Compound & Space group & System & Functional & Remark & Result \\
\hline
α-quartz silicon dioxide & P3$_{2}$21, trigonal & Ge substitutional on Si next to interstitial O, charge 0, atom: Ge with 4 O at 1.73 to 1.77 Å, part of the defect & HSE06 ΔSCF on r2SCAN geometries & such values missed their lab check & core-level Ge 2p binding-energy shift (relative to Ge on Si's site at charge 0) -0.03 eV \\
gas-phase dissociative electron attachment e⁻ + SiH3(iBu) → SiH3⁻ + iBu & - & - & ωB97M-V//ωB97X-D3(BJ) & not checked against measurements & thermochemical threshold energy at 0 K 2.22 eV \\
Si (elemental silicon) & Fd$\bar{3}$m, cubic & relaxed [100] tensile loading at a fixed hydrostatic pressure of −2 GPa, stress and strain measured from equilibrium at that pressure & DFT (r2SCAN) & - & transverse strain (perpendicular to the load and to [010], at 1% tensile strain) -0.2 %; transverse strain (perpendicular to the load and to [010], at 2.5% tensile strain) -0.6 %; transverse strain (perpendicular to the load and to [010], at 5% tensile strain) -1.1 %; transverse strain (perpendicular to the load and to [010], at 7.5% tensile strain) -1.5 %; transverse strain (perpendicular to the load and to [010], at 10% tensile strain) -1.9 %; transverse strain (perpendicular to the load and to [010], at 12.5% tensile strain) -2.2 % \\
the reaction Ti(CH3CH(CH3)O)* → Ti(CH3C(CH3)O)* + H* on N/Ti-terminated TiN(100) & - & - & r2SCAN+rVV10//rev-vdW-DF2 & this method puts whole depositions too far uphill & reaction energy (each species adsorbed separately) 0.97 eV \\
gas-phase dissociative electron attachment e⁻ + GeMe3(SiH3) → GeMe3⁻ + SiH3 & - & - & PBE0-D3(BJ)//ωB97X-D3(BJ) & not checked against measurements & thermochemical threshold energy at 0 K 1.98 eV \\
gas-phase dissociation GeH2(iBu) → GeH(iBu) + H & - & - & ωB97M-V//ωB97X-D3(BJ) & not checked against measurements & bond dissociation energy at 0 K 2.31 eV \\
C & Fd-3m & interstitial F & DFT (r2SCAN) & - & Bader charge of the F atom (defect charge +1) -0.73 e; Bader charge of the F atom (defect charge 0) -0.71 e; Bader charge of the F atom (defect charge -1) -0.72 e \\
bare Ru(0001) & - & C atom (bonded to 3 H and C) of intact adsorbed BuSH, coverage 0.99 per nm² & PBEsol ΔSCF on r2SCAN+rVV10 geometries & its lab check passed, but had no case like this; at best metastable, as a reacted form is lower; the hole is probably overscreened in this small cell & core-level C 1s binding energy (from the Fermi level, calibrated to one measured line) 284.66 eV \\
OH-terminated m-ZrO$_{2}$($\bar{1}$11) (4.5 bridging OH nm⁻²) & - & surface O atom (bonded to Zr, and to Mo of the adsorbate; 0.8 Å above the adsorbate-free surface's top heavy atom) beside the adsorbed product of the step O-H* + MoO2Cl2 → O-MoO2Cl* + HCl, surface coverage 0.75 nm⁻² & r2SCAN on r2SCAN+rVV10 geometries & the product may have lower forms & Bader charge of O (ground state) -1.01 e; Bader charge of O (with the core hole, counting its charge) -0.66 e \\
gas-phase reaction WCl5 + SiH4 → WHCl4 + SiH3Cl & - & - & CCSD(T)//PBE0-D3(BJ) & not checked against measurements; spin-orbit coupling is treated only roughly & activation enthalpy at 298 K (one step, from separated reactants) 61.7 kJ/mol \\
reaction WBr5(g) + 9/2 SiH4(g) → WSi2(s) + 5/2 SiBr2(g) + 9 H2(g) & - & - & rev-vdW-DF2 & this method missed its lab check, putting depositions too far uphill & electronic reaction energy -0.99 eV; reaction free energy with each gas at 1 bar (200 °C) -4.72 eV; reaction free energy with each gas at 1 bar (300 °C) -5.42 eV; reaction free energy with each gas at 1 bar (400 °C) -6.13 eV \\
a free-standing (001) film of 6 cation layers cut from non-polar orthorhombic (Pbcn) HfO2 & - & indexed on a 4.9 × 5.7 × 5.2 Å cell, with 2 H2O taken up on each face per 28 Å² cell & PBEsol on r2SCAN+rVV10 geometries & not checked against measurements & energy relative to the bulk monoclinic (P21/c) phase and free H2O at 0 K 40.6 meV per cation; energy of the crystal that it was cut from relative to the bulk monoclinic (P21/c) phase 133.1 meV per cation \\
the gas-phase reaction TaEt4 → TaEt3 + Et & - & - & CCSD(T)//PBE0-D3(BJ) & a ground state's spin is unsure & bond dissociation enthalpy at 298 K 265.8 kJ/mol \\
gaseous CoBr(CO) & - & name: bromo(carbonyl)cobalt & binary-encounter-Bethe (BEB) theory on Hartree-Fock orbitals with an ωB97M-V threshold & not checked against measurements; Hartree-Fock's electronic state may differ from DFT's & total electron-impact ionization cross section at 10 eV 0.134 Å²; total electron-impact ionization cross section at 12 eV 0.833 Å²; total electron-impact ionization cross section at 15 eV 2.10 Å²; total electron-impact ionization cross section at 20 eV 3.94 Å²; total electron-impact ionization cross section at 30 eV 6.68 Å²; total electron-impact ionization cross section at 50 eV 9.03 Å² \\
Rh(CO)$_{2}$/Rh(211) & - & - & r2SCAN+rVV10//rev-vdW-DF2 & the same calculation in rev-vdW-DF2 missed its lab check; the slab's lower magnetic state isn't used & formation energy (against Rh(s), CH4(g), H2O(g) and H2(g)) 1.94 eV \\
O in place of one Ni atom 1.7 Å below the ferromagnetic Ni(100) surface & - & O relaxes off the site & r2SCAN+rVV10 on rescaled rev-vdW-DF2 geometries & the same calculation in rev-vdW-DF2 missed its lab check on pure metals & substitution energy (O taken from gaseous H2O minus H2, Ni returned to ferromagnetic solid Ni) 0.44 eV; segregation energy (from the like site 5.2 Å deep, negative if this site is favored) -2.56 eV \\